{"formula": "CsBa2SnS4Cl", "sg": "P2_1/c", "xc": "r2SCAN+rVV10", "nearest neighbours (Sn–S) [Å]": 2.37, "nearest neighbours (Ba–S) [Å]": 3.14, "nearest neighbours (Ba–Cl) [Å]": 3.20, "nearest neighbours (Cs–S) [Å]": 3.50}
{"formula": "SrZnGa", "sg": "C2/m", "xc": "DFT-r2SCAN", "shear modulus [GPa]": 28.2, "Young's modulus [GPa]": 69.6, "Poisson ratio": 0.23, "density [g/cm³]": 5.24, "hydrostatic bulk modulus [GPa]": 42.7, "universal anisotropy index": 0.68}